Calculated properties

PBE0-D3(BJ)//ωB97X-D3(BJ) predicts that the gas-phase bond fission of MnH(CO)₅ yielding Mn(CO)₅ + H (remark: not checked against measurements) has a D_0 of 2.67 eV.

HSE06 ΔSCF on r2SCAN+rVV10 geometries predicts that an N atom (bonded to 2 C and Mo, and to Si of the surface) of intact adsorbed Mo(NMe2)4 on amorphous Si3N4 with 4.3 NH2 and 4.3 NH per nm² (coverage 0.86 per nm²) (remark: not checked against measurements; one small patch, and a learned potential made the glass; the surface is metastable, as it has a lower form; partly dissociated, with a bond stretched by over 18%; a bond of the surface opens) has a core-level N 1s binding-energy shift (relative to N bonded to 2 C and Mo in gaseous Mo(NMe2)4) of 0.50 eV.

DLPNO-CCSD(T)/CBS//B3LYP-D4 plus ωB97M-V/SMD solvation gives the aqueous oxidation of the Si-Si bond of SiH2(SiH3)-SiH3 (a cluster model of silicon) by H2O2 (3 further explicit waters, etchant at 1 mol/L, multistep oxidation) (remark: this method missed its lab check) a G(reactant complex) − G(separated reactants) at 25 °C of 33.9 kJ/mol, a first transition-state Gibbs energy referenced to infinitely separated reactants (silicon–oxygen bond formation and 2 hydrogen transfers, 25 °C) of 127.6 kJ/mol, an intermediate Gibbs free energy w.r.t. reactants at infinite separation (unbroken bond, 25 °C) of 126.4 kJ/mol, a Gibbs energy at 25 °C of the second activated complex (formation of Si–O, scission of Si–Si and O–O, transfer of hydrogen) taking the separated reactants as zero of 140.4 kJ/mol and a Gibbs energy ΔG of the post-reactive complex relative to the reactants at infinite separation (25 °C) of -465.5 kJ/mol.

ωB97M-V/C-PCM//B3LYP-D4 gives the aqueous cleavage of the Si-N bond of Si(NH2)3-NH2 (a cluster model of silicon nitride) by water (3 further explicit waters, in pure water, an alternative to the lowest path found, associative path) (remark: this method missed its lab check; ωB97M-V's Si-N barriers are far below those from measured etch rates) an activation free energy at 25 °C (largest rise from the reactants or any earlier minimum) of 82.6 kJ/mol.

RPBE + dilute-defect thermodynamics gives an aluminum interstitial in Ni₅Al₃ (space group Cmmm) (one host Ni atom dislodged from its regular site, lattice parameter a smaller than b) (remark: not checked against measurements; may not be converged with the cell's size; may depend on the cell's size) a low-temperature effective formation energy at exact stoichiometry of 3.70 eV.

r2SCAN+rVV10 gives bis(diethylamino)silane adsorbed on amorphous SiO2 with 4.1 OH per nm² (1.45 nm² cell) (remark: not checked against measurements; one patch of a glass that a learned potential made; the reference surface relaxed to a lower form; the slab has a lower form) an energy of molecular adsorption, with negative values meaning bound of -1.17 eV.

DFT (r2SCAN) gives calcium-doped Hf₀.₅Zr₀.₅O₂ in the polar Pca2_1 phase, Ca on 3.12% of cation sites with compensating V_O on 1.56% of O sites (film constrained in plane to the (001) net of the polar phase, biaxially strained by +2%, own lowest-energy orientation, alloy modeled by one Zr₁₆Hf₁₅CaO₆₃ SQS) (remark: not checked against measurements) an energy relative to the polar orthorhombic Pca2_1 film of -15.0 meV per formula unit.

DFT (r2SCAN) predicts that an O atom (bonded to 1 In, 1 Ga and 1 Zn; 2.74 Å from the defect) at an O vacancy holding two H (charge +2; as one H on metal and a hydroxyl; the missing O was bonded to 2 In and 1 Ga; nearest metals Ga at 1.8 Å, In at 2.2 Å, In at 2.4 Å, Ga at 3.4 Å and Zn at 3.5 Å) in amorphous In-Ga-Zn oxide (In:Ga:Zn = 3:1:2) (remark: such values missed their lab check; a learned potential made the glass) has a nuclear quadrupole coupling constant C_Q of ¹⁷O of 5.08 MHz and an asymmetry ηQ of the quadrupole coupling tensor of 0.18.